Computed values

| crystal | case | functional | remark | result |
|---|---|---|---|---|
| gas-phase reaction Ge(NMe2)(OiPr)3 → Ge(NMe2)(OiPr)2 + OiPr | - | r2SCAN-D4//PBE0-D3(BJ) | not checked against measurements | enthalpy of bond dissociation at 298 K 345.4 kJ mol⁻¹ |
| the gas-phase reaction MoCl5(OMe) → MoCl5 + OMe | - | CCSD(T)//PBE0-D3(BJ) | not checked against measurements | enthalpy of bond dissociation at 298 K 194.6 kJ mol⁻¹ |
| the gas-phase reaction PMe2(NMe2) → PMe2 + NMe2 | - | ωB97M-V//PBE0-D3(BJ) | not checked against measurements | enthalpy of bond dissociation at 298 K 295.2 kJ mol⁻¹; Gibbs free energy of reaction at 298 K and 1 bar 239 kJ mol⁻¹; Gibbs free energy of reaction at 500 K and 1 bar 202 kJ mol⁻¹; Gibbs free energy of reaction at 700 K and 1 bar 165 kJ mol⁻¹ |
| gas-phase reaction Ru(CO)4(SMe2) → Ru(CO)3(SMe2) + CO | - | CCSD(T)//PBE0-D3(BJ) | - | enthalpy of bond dissociation at 298 K 108.6 kJ mol⁻¹ |
| gas-phase reaction GeF3(OH) → GeF2(OH) + F | - | ωB97M(2)//PBE0-D3(BJ) | - | enthalpy of bond dissociation at 298 K 522.6 kJ mol⁻¹ |
| gas-phase reaction Ta(SiCl3)Cl4 → TaCl4 + SiCl3 | - | ωB97M(2)//PBE0-D3(BJ) | not checked against measurements | enthalpy of bond dissociation at 298 K 196.9 kJ mol⁻¹ |
| gas-phase reaction MgCp(SiH3) → MgCp + SiH3 | - | r2SCAN-D4//PBE0-D3(BJ) | not checked against measurements | enthalpy of bond dissociation at 298 K 237.8 kJ mol⁻¹ |
| gas-phase reaction Sn(NMe2)3(OH) → Sn(NMe2)3 + OH | - | r2SCAN-D4//PBE0-D3(BJ) | not checked against measurements | enthalpy of bond dissociation at 298 K 322.1 kJ mol⁻¹ |
| gas-phase reaction Sn(C5Me5)2 → Sn(C5Me5) + C5Me5 | - | r2SCAN-D4//PBE0-D3(BJ) | not checked against measurements | enthalpy of bond dissociation at 298 K 215.9 kJ mol⁻¹ |
| gas-phase reaction MoF5(OH) → MoF5 + OH | - | PBE0-D3(BJ) | not checked against measurements | enthalpy of bond dissociation at 298 K 270.1 kJ mol⁻¹; entropy of reaction at 298 K and 1 bar 163 J/(mol K) |
| gas-phase reaction Hf(NMe2)4(PMe3) → Hf(NMe2)4 + PMe3 | - | PBE0-D3(BJ) | not checked against measurements | enthalpy of bond dissociation at 298 K 53.5 kJ mol⁻¹; entropy of reaction at 298 K and 1 bar 184 J/(mol K) |
| the gas-phase reaction GeMe3(OCH2CF3) → GeMe3 + OCH2CF3 | - | ωB97M-V//PBE0-D3(BJ) | not checked against measurements | enthalpy of bond dissociation at 298 K 404.2 kJ mol⁻¹; Gibbs free energy of reaction at 298 K and 1 bar 348 kJ mol⁻¹; Gibbs free energy of reaction at 500 K and 1 bar 308 kJ mol⁻¹; Gibbs free energy of reaction at 700 K and 1 bar 267 kJ mol⁻¹ |
| gas-phase reaction BaH2 → BaH + H | - | ωB97M-V//PBE0-D3(BJ) | not checked against measurements | enthalpy of bond dissociation at 298 K 251.7 kJ mol⁻¹; Gibbs free energy of reaction at 298 K and 1 bar 224 kJ mol⁻¹; Gibbs free energy of reaction at 500 K and 1 bar 205 kJ mol⁻¹; Gibbs free energy of reaction at 700 K and 1 bar 185 kJ mol⁻¹ |
| gas-phase reaction Ca(tfac)2 → Ca(tfac) + tfac | tfac: trifluoroacetylacetonato | ωB97M-V//PBE0-D3(BJ) | not checked against measurements | enthalpy of bond dissociation at 298 K 538.0 kJ mol⁻¹; Gibbs free energy of reaction at 298 K and 1 bar 478 kJ mol⁻¹; Gibbs free energy of reaction at 500 K and 1 bar 434 kJ mol⁻¹; Gibbs free energy of reaction at 700 K and 1 bar 390 kJ mol⁻¹ |
| the gas-phase reaction NbCl5(NCMe) → NbCl5 + MeCN | NCMe: acetonitrile | ωB97M(2)//PBE0-D3(BJ) | not checked against measurements | enthalpy of bond dissociation at 298 K 73.4 kJ mol⁻¹ |
| the gas-phase reaction MoO2Cl2 → MoO2Cl + Cl | - | PBE0-D3(BJ) | - | enthalpy of bond dissociation at 298 K 411.9 kJ mol⁻¹; entropy of reaction at 298 K and 1 bar 148 J/(mol K) |
| gas-phase reaction Ti(NMe2)(OH)3 → Ti(OH)3 + NMe2 | - | PBE0-D3(BJ) | not checked against measurements | enthalpy of bond dissociation at 298 K 282.9 kJ mol⁻¹; entropy of reaction at 298 K and 1 bar 178 J/(mol K) |
| gas-phase reaction Cr(CO)5(N2) → Cr(CO)4(N2) + CO | - | PBE0-D3(BJ) | this method missed its lab check | enthalpy of bond dissociation at 298 K 173.0 kJ mol⁻¹; entropy of reaction at 298 K and 1 bar 169 J/(mol K) |
| gas-phase reaction Ir(guan)3 → Ir(guan)2 + guan | guan: N,N'-diisopropyl-2-dimethylamidoguanidinato | r2SCAN-D4//PBE0-D3(BJ) | not checked against measurements | enthalpy of bond dissociation at 298 K 257.6 kJ mol⁻¹ |
| gas-phase reaction GeF4(CO) → GeF4 + CO | - | r2SCAN-D4//PBE0-D3(BJ) | not checked against measurements; a ligand is only loosely held | enthalpy of bond dissociation at 298 K 6.3 kJ mol⁻¹ |
| the gas-phase reaction SiH2(C2H4) → SiH2 + C2H4 | - | CCSD(T)//PBE0-D3(BJ) | not checked against measurements | enthalpy of bond dissociation at 298 K 184.6 kJ mol⁻¹ |
| gas-phase reaction Si(OMe)3(SMe) → Si(OMe)3 + SMe | - | PBE0-D3(BJ) | not checked against measurements | enthalpy of bond dissociation at 298 K 376.4 kJ mol⁻¹; entropy of reaction at 298 K and 1 bar 171 J/(mol K) |
| the gas-phase reaction BiH2(NEt2) → BiH2 + NEt2 | - | ωB97M-V//PBE0-D3(BJ) | not checked against measurements | enthalpy of bond dissociation at 298 K 152.9 kJ mol⁻¹; Gibbs free energy of reaction at 298 K and 1 bar 102 kJ mol⁻¹; Gibbs free energy of reaction at 500 K and 1 bar 67 kJ mol⁻¹; Gibbs free energy of reaction at 700 K and 1 bar 34 kJ mol⁻¹ |
| gas-phase reaction SnH3(SiMe3) → SnH3 + SiMe3 | - | r2SCAN-D4//PBE0-D3(BJ) | - | enthalpy of bond dissociation at 298 K 265.5 kJ mol⁻¹ |